Calculations on a sheet of Mo2SSe3 (-1.5% uniaxial strain along a shortest lattice vector) with DFT-PBE yield a calculated bandgap of 1.51 eV. Calculations on zinc blende SiC ((111) plane strained biaxially by +0.5%) with DFT (LDA) yield a calculated bandgap of 1.27 eV. When unstrained SiC (β (cubic, 3C), F-43m) is measured, the band gap is 2.3 eV.